Cu2C3S3 (P-1), Be substituting for Cu (site 2 of 3), 1 in 8 by r2SCAN → density of electronic states g(E) within roughly 0.4 eV on either side of the Fermi level 0.220 states/eV per atom
Ti6C3N2 (C2/m), Cl substituting for C (site 1 of 2), 1 in 9 by PBEsol → density of electronic states g(E) within roughly 0.4 eV on either side of the Fermi level 0.366 states/eV per atom